First-principles data

Crystal, Symmetry, Theory, Result
triclinic PuH2I3, "P-1, no. 2", r2SCAN+rVV10, cell volume per atom 35 Å³/atom
trigonal sodium silver cadmium selenide NaAgCdSe2, "P3m1, no. 156", r2SCAN+rVV10, ΔE_hull 13 meV/atom; cohesive energy 2.92 eV/atom; crystallographic density D_x 5.66 g/cm³
monoclinic intermetallic ZrPd5, "C2/m, no. 12", r2SCAN, stiffness matrix element C11 262 GPa; stiffness matrix element C12 159 GPa; stiffness matrix element C13 119 GPa; stiffness matrix element C22 241 GPa; stiffness matrix element C23 153 GPa; stiffness matrix element C33 269 GPa
Ca6EuO(PO4)4, R-3m, r2SCAN, "electron occupation of the 2p subshell per oxygen atom 5.1; oxygen 2p band centre (filled states only, valence band top at zero) -6.46 eV"
Y2AgGa, Fm-3m, r2SCAN, imaginary dielectric function ε_2 (interband only) at 3 eV 12; imaginary dielectric function ε_2 (interband only) at 5 eV 4.6
monoclinic intermetallic Zr2AgGa3, "Cm, no. 8", r2SCAN, stiffness matrix element C11 219 GPa; stiffness matrix element C12 94.2 GPa; stiffness matrix element C13 49.7 GPa; stiffness matrix element C22 177 GPa; stiffness matrix element C23 118 GPa; stiffness matrix element C33 179 GPa
BiAl2Te4, I4/m, r2SCAN+rVV10 shifted to the HSE06 gap, refractive index extrapolated to infinite wavelength 3.15; optical permittivity ε_opt 9.91; index of refraction at 589 nm 3.41; Δn (long-wavelength limit) 0.456; Δn at 589 nm 0.758; direct absorption edge (α = 1 μm⁻¹) 1.40 eV
La4N2SeS2, C2/m, r2SCAN+rVV10, mean Bader basin volume V_Bader of La 22.5 Å^3; mean Bader basin volume V_Bader of N 16.0 Å^3; mean Bader basin volume V_Bader of Se 32.5 Å^3; mean Bader basin volume V_Bader of S 34.6 Å^3